Computed values

LaNiAs2 in P4/nmm, (100) surface, 4.0 Å film | HSE06 (remark: doubtful: it includes the strain energy of another functional's geometry) | surface formation energy: 0.78 J m-2
cubic ScZrRh2 in Fm-3m, #225, (110) surface, 6.8 Å thick film | HSE06 (remark: doubtful: it includes the strain energy of another functional's geometry) | surface formation energy: 1.60 J m-2
tetragonal Ba4MgIn in P4/mmm, #123, (110) surface, 9.0 Å thick film | r2SCAN | surface formation energy: 0.40 J m-2
rhombohedral BaReF6 in R-3m, #166, (11-20) surface, 11.2 Å thick film | r2SCAN | surface formation energy: 0.28 J m-2
Y3PtAu2In3 in P-62m, (10-10) surface, 6.6 Å film | HSE06 (remark: doubtful: it includes the strain energy of another functional's geometry) | surface formation energy: 1.41 J m-2
Y2ScAlO6 in R-3, (11-20) surface, 5.5 Å film | N12 (remark: doubtful: it includes the strain energy of another functional's geometry) | surface formation energy: 1.05 J m-2
SrPd4In6 in I-42m, (001) surface, 10.0 Å film | WC (remark: doubtful: it includes the strain energy of another functional's geometry) | surface formation energy: 1.15 J m-2
beta-Sb2O3, (001) surface, 8.1 Å thick film | PBEsol | surface formation energy: 0.78 J m-2
orthorhombic CaTiN2 in Pmmn, #59, (100) surface, 9.0 Å thick film | optB88-vdW (remark: doubtful: it includes the strain energy of another functional's geometry) | surface formation energy: 1.45 J m-2
orthorhombic Ba2PN3 in Cmcm, #63, (110) surface, 5.5 Å thick film | vdW-DF-cx (remark: doubtful: it includes the strain energy of another functional's geometry) | surface formation energy: 0.97 J m-2
trigonal KLi2LuSb2 in P-3m1, #164, (11-20) surface, 6.9 Å thick film | r2SCAN+rVV10+SOC (remark: doubtful: it includes the strain energy of another functional's geometry) | surface formation energy: 0.62 J m-2
monoclinic Hf2TiMoSi2 in P21/m, #11, (010) surface, 10.5 Å thick film | PET-MAD-S 1.6 (machine-learned potential) | surface formation energy: 2.57 J m-2